LDA+SOC gives Ta$_{2}$NbMo$_{3}$ (P4/mmm, tetragonal) a theoretical VBM–CBM gap of 0.00 eV.

DFT-LDA predicts that MgSi2 (R-3m) (on the lattice of MgGe2) has a theoretical VBM–CBM gap of 0.00 eV.

PBE0 gives half-Heusler titanium cobalt antimonide a theoretical VBM–CBM gap of 2.21 eV.

HSE06 hybrid DFT predicts that Ca$_{2}$VO$_{3}$ (Immm, orthorhombic) (+0.8% uniaxial strain along [010]) has a theoretical VBM–CBM gap of 3.59 eV.

evGW0@r2SCAN gives Ba$_{2}$CuNiO$_{4}$ (C2/m, monoclinic) (-2% biaxial strain in the (001) plane) a theoretical VBM–CBM gap of 2.22 eV.

r2SCAN meta-GGA gives NbRuCu (P63/mmc) a theoretical VBM–CBM gap of 0.00 eV.

HSE06 hybrid DFT gives ordered Pb$_{2}$HgSeTe$_{0.5}$S$_{1.5}$ (C2, monoclinic) a theoretical VBM–CBM gap of 0.88 eV.

HSE06 hybrid DFT predicts that ZrRuPdGa (F$\bar{4}$3m, cubic) has a theoretical VBM–CBM gap of 0.00 eV.

AM05 predicts that Zr$_{2}$PdNiCu$_{2}$In$_{2}$ (P$\bar{4}$m2, tetragonal) has a theoretical VBM–CBM gap of 0.00 eV.

r2SCAN meta-GGA gives InGa$_{5}$P$_{3}$As$_{3}$ (P3m1, trigonal) a theoretical VBM–CBM gap of 0.72 eV.

HSE03 predicts that ordered MoS$_{0.5}$Se$_{1.5}$ (C2/m, monoclinic) has a theoretical VBM–CBM gap of 0.00 eV.

HSE06 hybrid DFT gives WPt$_{2}$Ni$_{2}$ (C2/m, monoclinic) a theoretical VBM–CBM gap of 0.00 eV.

HISS gives SrCuO$_{6}$I (P312, trigonal) (+0.75% uniaxial strain along [1-100]) a theoretical VBM–CBM gap of 3.45 eV.

r2SCAN+D3(BJ) predicts that V6MoW3 (Amm2) (on the lattice of Nb6MoW3) has a theoretical VBM–CBM gap of 0.00 eV.

HLE17 gives B$_{2}$SbAs (P$\bar{4}$m2, tetragonal) a theoretical VBM–CBM gap of 1.41 eV.

r2SCANh predicts that LiSiNO (R3m, rhombohedral) has a theoretical VBM–CBM gap of 5.62 eV.

HSE12 gives Y6O (P-31m) a theoretical VBM–CBM gap of 0.00 eV.

DFT (PBEsol) gives TiAg$_{3}$ (I4/mmm, tetragonal) a theoretical VBM–CBM gap of 0.00 eV.

r2SCAN meta-GGA predicts that ordered Mg$_{0.2}$Cd$_{0.8}$O (I$\bar{4}$, tetragonal) (-2.25% uniaxial strain along [001]) has a theoretical VBM–CBM gap of 0.68 eV.

rVV10 predicts that Mo3SSe4Te (Cm) (-3.6% biaxial strain in the (100) plane) has a theoretical VBM–CBM gap of 0.75 eV.

Experimentally, unstrained MgSiP2 (chalcopyrite, I-42d) has a band gap of 2.03 eV. DD-r2SCANH gives chalcopyrite MgSiP2 (I-42d) (-2.25% uniaxial strain along [001], other dimensions held) a theoretical VBM–CBM gap of 2.01 eV.

GLLB-SC predicts that ordered Ba$_{0.5}$Sr$_{0.5}$Te (P4/mmm, tetragonal) (-1% uniaxial strain along [001]) has a theoretical VBM–CBM gap of 3.29 eV.

HSE06 hybrid DFT gives MoCuNi$_{2}$ (I4/mmm, tetragonal) a theoretical VBM–CBM gap of 0.00 eV.

LC-ωPBE gives ordered MoS$_{0.5}$SeTe$_{0.5}$ (R3m, rhombohedral) (+2.4% biaxial strain in the (0001) plane, other dimensions held) a theoretical VBM–CBM gap of 3.64 eV.

MS1 gives Hf2CSb (R-3m) (on the lattice of Ti2CSb) a theoretical VBM–CBM gap of 0.00 eV.

HSE06 hybrid DFT gives NaBiTe$_{2}$ (R$\bar{3}$m, rhombohedral) a theoretical VBM–CBM gap of 1.58 eV.

HSE06 hybrid DFT predicts that dititanium nitride (P$\bar{3}$m1, trigonal) (on the lattice of Hf2N) has a theoretical VBM–CBM gap of 0.00 eV.

HSE06 hybrid DFT predicts that La$_{3}$Y$_{2}$Si$_{2}$O$_{12}$ (C2/m, monoclinic) has a theoretical VBM–CBM gap of 0.00 eV.

rMGGAC gives ordered Ac$_{2}$Se$_{1.5}$S$_{0.5}$Te (Cm, monoclinic) (+1% uniaxial strain along [010], other dimensions held) a theoretical VBM–CBM gap of 2.72 eV.

r2SCAN meta-GGA predicts that MoCu$_{6}$Zn (P4/mmm, tetragonal) has a theoretical VBM–CBM gap of 0.00 eV.

HSE06 hybrid DFT predicts that Ca$_{2}$AgZn$_{3}$ (R$\bar{3}$m, rhombohedral) has a theoretical VBM–CBM gap of 0.00 eV.

HLE16 gives CuPt-ordered Ga$_{0.5}$Al$_{0.5}$As a theoretical VBM–CBM gap of 1.23 eV.